{"compound": "HfPd", "space_group": "Cmcm, No. 63", "system": "zinc replacing palladium, 1 of 12 replaced", "method": "DFT (r2SCAN)", "substitution energy [eV]": 1.27}
{"compound": "Ti2Al2Hf2C5", "space_group": "R-3m, No. 166", "system": "silicon replacing carbon (5-fold site), 1 of 15 replaced", "method": "MACE-MPA-0 (machine-learned potential)", "remark": "doubtful: the cells may differ in a second way, such as a distortion that only some of them made, so their differences needn't come from the stated change", "substitution energy [eV]": 1.14}
{"compound": "TiTa2W5", "space_group": "I4/mmm, No. 139", "system": "scandium replacing titanium, 1 of 4 replaced", "method": "DFT (PBEsol)", "substitution energy [eV]": 1.24}
{"compound": "Ca3GeN", "space_group": "Pm-3m, No. 221", "system": "lead replacing germanium, 1 of 8 replaced", "method": "r2SCAN+rVV10", "substitution energy [eV]": -0.30}
{"compound": "Ga3AlNAs3", "space_group": "Pmm2, No. 25", "system": "cadmium replacing gallium (site 3 of 3), 1 of 12 replaced", "method": "hybrid DFT (HSE06)", "substitution energy [eV]": 0.99}
{"compound": "VNb2TaC4", "space_group": "R-3m, No. 166", "system": "germanium replacing carbon (next to 3 Nb and 3 Ta), 1 of 16 replaced", "method": "DFT (PBEsol)", "substitution energy [eV]": 3.95}
{"compound": "Ga6PSb5", "space_group": "Pmm2, No. 25", "system": "indium replacing gallium (site 3 of 4), 1 of 24 replaced", "method": "r2SCAN+SOC", "remark": "doubtful: it includes the strain energy of another functional's geometry", "substitution energy [eV]": 0.21}
{"compound": "ordered CdS0.5Se0.5", "space_group": "Pmm2, No. 25", "system": "gallium replacing cadmium (site 5 of 6), 1 of 16 replaced", "method": "DFT (LDA)", "remark": "doubtful: it includes the strain energy of another functional's geometry", "substitution energy [eV]": 0.53}
{"compound": "EuRu2P2", "space_group": "I4/mmm, No. 139", "system": "osmium replacing ruthenium, 1 of 10 replaced", "method": "DFT (r2SCAN)", "remark": "doubtful: it relaxed to a cell whose proportions differ from the given one's by over 8%", "substitution energy [eV]": 0.66}
{"compound": "Sr3Zr2RuO9", "space_group": "P4/mmm", "system": "Ca substituting for Sr (site 1 of 2), 1 in 6", "method": "PET-OMat-S (machine-learned potential)", "substitution energy [eV]": 0.58}
{"compound": "CaY2Au2CuIn3", "space_group": "Cm, No. 8", "system": "lithium replacing gold, 1 of 6 replaced", "method": "r2SCAN+SOC", "remark": "doubtful: it includes the strain energy of another functional's geometry", "substitution energy [eV]": 1.65}
{"compound": "chalcopyrite CdGeAs2", "space_group": "I-42d", "system": "Pt substituting for Ge, 1 in 8", "method": "DFT (PBEsol)", "substitution energy [eV]": 0.76}